Compound; Space group; Theory; Remark; Excess enthalpy over a mechanical mixture of Pm-3m BaSnO3 and Pm-3m BaTiO3 [meV/atom]
Ba2TiSnO6; Fm-3m, cubic; HSE06; doubtful: the cell and its end members may not have kept one structure; -7.409